Na5TlF8 (I-4)
functional: DFT (r2SCAN)
frequency of the highest phonon mode: 429 cm^-1
maximum longitudinal phonon frequency at the Gamma point: 429 cm^-1
arithmetic mean of the phonon frequencies: 222 cm^-1
ΘD from the first moment of the phonon DOS: 427 K
widest gap in the phonon density of states: 0 cm^-1
E_ZPE: 41.4 meV/atom